## monolayer MoTe2 on CuZn(110)
r2SCAN+rVV10 with HSE06 band edges results
remark: this method failed a lab check: a barrier's change between two contacts, against spectra
Φ_Bn: 0.512 eV
Φ_Bp: 0.864 eV

## Lu3Si5–InAlP2 (001) interface
r2SCAN with HSE06 band edges results
remark: this method failed a lab check: a barrier's change between two contacts on one III–V crystal; this method failed a lab check: a barrier's change between two nitrides or other such compounds on Si or Ge
Φ_Bn: 0.85 eV
Φ_Bp: 1.39 eV

## cubic potassium hexachloroplatinate (100) covered by rutile iridium oxide (110)
r2SCAN+rVV10 with HSE06 band edges results
remark: this method failed a lab check: a barrier's change between two metals on one substrate
Φ_Bn: 0.61 eV
Φ_Bp: 2.32 eV

## cubic barium oxide (100) covered by monoclinic Pt3Si (110)
r2SCAN+rVV10 with HSE06 band edges results
remark: this method failed a lab check: a barrier's change between two metals on one substrate
Φ_Bn: 1.49 eV
Φ_Bp: 1.73 eV